DFT results

## 4H-SiC(0001), with one OH on each top Si atom, reaction O-H* + RuO4 → O-RuO3(OH)*, 0.98 nm² cell, gas at 10 Pa
transition-state theory on r2SCAN+rVV10 results
remark: this method missed its lab check on sticking probabilities; a higher saddle may lie on the way; on the hexagonally stacked one of this polytype's two terraces; the path was followed in a higher electronic state
log10 of the back-reaction rate constant in s⁻¹ at 250 °C: 11.3

## reaction 7 AlH3(N(CH3)3)(g) + TiI4(g) → Al3Ti(s) + 4 AlH2I(g) + 7 N(CH3)3(g) + 13/2 H2(g)
RPBE//rev-vdW-DF2 results
remark: this method missed its lab check, putting depositions too far uphill
electronic energy change of the reaction, ΔE: 0.90 eV
Gibbs reaction energy at 200 °C, all gases at 1 bar each: -5.65 eV
Gibbs reaction energy at 300 °C, all gases at 1 bar each: -6.88 eV
Gibbs reaction energy at 400 °C, all gases at 1 bar each: -8.12 eV

## ScAl (Pm-3m), O trapped at a vacancy of Al, O next to 1 Al and 4 Sc, including the vacancy's formation, O taken from H2O with release of H2, removed Al referred to the pure element
RPBE on rescaled r2SCAN geometries results
remark: not checked against measurements
solution energy without ZPE correction: -1.09 eV
impurity solution energy after r2SCAN zero-point correction: -1.31 eV

## F_O defect in amorphous InGaZnO4 with a low mass density of 5.24 g cm⁻³, relative to half a molecule each of F2 and O2, electron chemical potential at the CBM, O site with original nearest neighbours Ga at 1.86, 1.90 Å and Zn at 2.03, 2.27 Å
HSE06 hybrid DFT results
remark: a learned potential made the glass; not checked against measurements; one site in one model; the ion has left its site, so it's more like an interstitial near a neutral vacancy
formation energy at charge -1: 0.58 eV

## amorphous Si3N4 with 4.3 NH2 and 4.3 NH per nm², bis(cyclopentadienyl)ruthenium adsorbed, 1.16 nm² cell
optB88-vdW//r2SCAN+rVV10 results
remark: not checked against measurements; one patch of a glass that a learned potential made; the slab has a lower form
energy change on adsorption of the intact molecule (negative if bound): -0.90 eV

## amorphous indium gallium zinc oxide (In:Ga:Zn = 4:1:1 in atomic ratio) with interstitial chlorine, at a site where it rests at charge -1 as a chloride ion, with Cl bonded to Zn at 2.31 Å, Zn at 2.52 Å, In at 2.63 Å, Fermi level at the conduction band minimum, against ½Cl2
DD-PBE0 results
remark: a learned potential made the glass; not checked against measurements; one site in one model; includes a lasting rearrangement of the glass
formation energy at charge -1: -1.23 eV

## the reaction N2H4* → 2 NH2* on Rh(111) precovered with 4.0 NH per nm², 1.01 nm² cell
optB88-vdW//rev-vdW-DF2 results
remark: not checked against measurements
energy of reaction with all species adsorbed separately: -1.14 eV

## bare Ru(0001) surface, reaction Ru(dmbd)(CO)3 → Ru(dmbd)(CO)2* + CO* (Ru(dmbd)(CO)3 = tricarbonyl(2,3-dimethylbutadiene)ruthenium) at a full inhibitor layer of butanal (bound by butanal → C4H7O* + ½ H2; 3.8 per nm²), simulation cell cross-section 1.57 nm²
rev-vdW-DF2//r2SCAN+rVV10 results
remark: not checked against measurements; an unconfirmed saddle; the inhibitors move aside, over an unknown barrier; the top may be a constrained point on the way into the layer
apparent activation energy relative to the separated reactants: 0.87 eV
reaction barrier from the adsorbed state: 1.37 eV

## Sb_ad on free-standing monolayer PdSe2 (pentagonal)
HSE06 hybrid DFT results
remark: such sites, shapes and spins missed their lab check
N_↑ − N_↓ (q = +1): 0.0 μ_B
nearest-neighbour Sb–Se distance in charge state +1: 2.54 Å
Sb atom height h relative to the outer atomic plane of the sheet at charge +1: 0.65 Å
Bader (QTAIM) charge of the Sb atom, q = +1: 1.00 e
N_↑ − N_↓ (q = 0): 1 μ_B
nearest-neighbour Sb–Se distance in charge state 0: 2.55 Å

## Ta2Si (I4/mcm), interstitial Cl
PBEsol + defect scattering theory results
remark: not checked against measurements; spin-orbit coupling would change it
isotropic average of the dilute-limit defect resistivity per at.%: 54.7 μΩ cm per at.%

## gas-phase reaction GeMe3(dmp) → GeMe3 + dmp, dmp: 3-dimethylaminopropyl
PBE0-D3(BJ) results
Ge-C internuclear distance to the outgoing ligand in the undissociated reactant: 1.963 Å
Ge-N internuclear distance to the outgoing ligand in the undissociated reactant: 3.880 Å
total Wiberg-Mayer bond order to the dissociating ligand: 0.89
relaxed force constant of the bond that breaks: 246 N/m
q_Bader(LG), reactant (LG = leaving group): -0.38 e
electronic bond dissociation energy without fragment relaxation: 365 kJ/mol

## ordered PtCd0.5Zn0.5 (P4/mmm, No. 123), (100)-oriented single crystal, current in the (100) plane at 90° to [010], completely diffuse boundary scattering at the surfaces
r2SCAN + a Boltzmann size-effect model results
remark: not checked against measurements; its bulk resistivity comes from a calculation that missed its lab check
electrical resistivity as a 5 nm thin film at 295 K: 13.5 μΩ-cm
electrical resistivity as a 10 nm thin film at 295 K: 8.35 μΩ-cm
electrical resistivity as a 20 nm thin film at 295 K: 5.54 μΩ-cm

## amorphous In-Ga-Zn oxide (In:Ga:Zn = 1:1:4), O atom (bonded to 4 Zn; 3.22 Å from the defect) at interstitial H (charge -1; as H on metal; nearest metals Zn at 1.6 Å, Zn at 1.8 Å, In at 2.9 Å, Zn at 3.0 Å and In at 3.3 Å)
r2SCAN meta-GGA results
remark: not checked against measurements; a learned potential made the glass; usually not the lowest form at this charge; without the cell's charged background, about 0.2 eV higher per unit of positive charge; with the core hole its sign may differ
O 1s binding energy shift in the initial-state approximation, relative to the O mean in the pristine film: -0.25 eV
initial-state chemical shift of the O 1s XPS binding energy from the same atom's defect-free value: 0.05 eV

## amorphous SiO2 with 4.1 OH groups/nm², O atom (in a molecule with no bond to the surface; bonded to C; one of 6 alike) of intact adsorbed dicobalt hexacarbonyl tert-butylacetylene, 0.69 nm⁻² coverage
PBEsol ΔSCF on r2SCAN+rVV10 geometries results
remark: its lab check passed, but had no case like this; one small patch, and a learned potential made the glass; the surface is metastable, as it has a lower form
O 1s BE (vs. E_vac of the adsorbate-free surface, one-point calibration to experiment): 538.91 eV
O 1s BE shift from the substrate signal: 0.75 eV

## amorphous MoO3 with 4.1 OH per nm² (a model of molybdenum's native oxide), reaction MoCl5 → MoCl4* + Cl* at a full inhibitor layer of 3-hexyne (bound by hexyne + H* → C6H11*; 2.7 per nm²), 1.46 nm² cell
r2SCAN+rVV10 results
remark: an unconfirmed saddle; may be too low, as electrons probably enter the slab's coarsely sampled conduction band; one patch of a glass that a learned potential made
shorter of the two reacting Mo-O distances at the TS: 1.71 Å
longer of the two Mo-O distances involved in the reaction at the transition state: 2.48 Å
shorter of the two reacting Cl-Mo distances at the TS: 2.32 Å
longer of the two Cl-Mo distances involved in the reaction at the transition state: 3.31 Å

## MgO (Fm-3m), recoiling Mg atom, bonded to 6 O, 184-atom cell at 0 K, kicked along [-1 -0.15 0.14], 12° from pointing at a bonded neighbour, on a line that passes 0.4 Å from the O atom 2.0 Å ahead, one trajectory after a recoil of 81 eV
r2SCAN molecular dynamics results
time of maximum E_pot: 58.0 fs
PKA displacement at the potential energy maximum: 3.18 Å
shortest Mg-Mg interatomic distance in the supercell during the trajectory: 1.71 Å
minimum Mg–O distance reached in the cell: 1.05 Å
shortest O-O interatomic distance in the supercell during the trajectory: 1.52 Å

## dissociative electron attachment to gas-phase Mn(OAc)2 producing Mn(OAc)⁻ and OAc
ωB97M-V//ωB97X-D3(BJ) results
remark: not checked against measurements
thermochemical threshold at 0 K: 4.07 eV

## Sn in place of Nb at the 180° domain wall on (11-20) in R3c LiNbO3, the Y wall, charge -1, defect at (0, 0, 0) of the non-polar parent's rhombohedral cell, one defect per 82 Å² of wall
PBEsol on r2SCAN+rVV10 geometries results
remark: not checked against measurements; uncorrected for its images' field, which can attract the wall
defect binding energy at the domain wall, where positive values favour binding: 0.115 eV
absolute energy difference between the two domains: 0.001 eV

## isolated neutral Cu–Br atom pair, lowest state found, impact parameter b = 0, vs. Ecm
scalar-relativistic r2SCAN results
remark: not checked against measurements
distance of closest approach at 1 eV: 1.635 Å
distance of closest approach at 3 eV: 1.570 Å
distance of closest approach at 10 eV: 1.430 Å
distance of closest approach at 30 eV: 1.239 Å
distance of closest approach at 100 eV: 1.000 Å
distance of closest approach at 300 eV: 0.797 Å

## TS3 for Si–Ge bond cleavage in Si(GeH3)(OH)2-GeH3 (SiGe cluster model) by aqueous HF2⁻, no further explicit waters, etchant at 1 mol/L, associative path; at this point: 2 H transfers
B3LYP-D4/C-PCM results
Si–Ge_LG distance (LG: leaving group): 4.184 Å
magnitude of the imaginary frequency ν‡: 850 cm-1

## amorphous indium gallium oxide with an atomic In:Ga ratio of 1:5, hydroxyl's O at interstitial H (charge -1; with two electrons trapped on metals)
LAK ΔSCF on r2SCAN geometries results
remark: a learned potential made the glass; some sites include a lasting rearrangement of the glass; most sites are probably less stable than at charge +1
1σ spread of the O 1s core-level binding-energy shift over 8 sites: 0.41 eV

## bare TiN(100), reaction BuNH2 → C4H10N* + H* (by C-H scission, on the surface's metal atoms; BuNH2 = butylamine), 1.16 nm² cell, gas at 10 Pa
transition-state theory on optB88-vdW//r2SCAN+rVV10 results
remark: r2SCAN+rVV10 missed its lab check on sticking probabilities; assumes that the H is carried off
log10(r_net / s⁻¹) per site at 150 °C, competing reactions neglected: -7.0
log10(r_net / s⁻¹) per site at 250 °C, competing reactions neglected: -5.1
log10(r_net / s⁻¹) per site at 350 °C, competing reactions neglected: -4.5
log10(r_net / s⁻¹) per site at 450 °C, competing reactions neglected: -4.0

## reaction star-C4* → CCC* + C* on Si-terminated IrSi(011) (axes b < a < c), star-C4: three bare carbon atoms around a fourth
rev-vdW-DF2 results
remark: this method missed its lab check
transition-state energy relative to the adsorbed reactant: 1.34 eV

## bare W(110) surface, reaction [C2H3O2]* + MoCl5 → Cl* + [C2H3O2]MoCl4* at a full inhibitor layer of acetic acid (bound by AcOH → C2H3O2* + ½ H2; 7.4 per nm²), simulation cell cross-section 1.48 nm²
rev-vdW-DF2//r2SCAN+rVV10 results
remark: not checked against measurements; the adsorbed precursor is ionized, so this holds only at about one per cell
reaction barrier from the adsorbed state: 2.99 eV